First-principles data

When the Si/Ti-terminated C54-TiSi₂(131) surface with one top-plane Si atom replaced by Ni (lattice parameters a < b < c, Ni moves off the lattice site on relaxation) is calculated with RPBE on rescaled rev-vdW-DF2 geometries (remark: the same calculation in rev-vdW-DF2 missed its lab check on pure metals), the substitution energy (Ni taken from ferromagnetic solid Ni, Si returned to solid Si) is 0.70 eV and the segregation energy (from the like site 4.6 Å deep, negative if this site is favored) is -0.36 eV.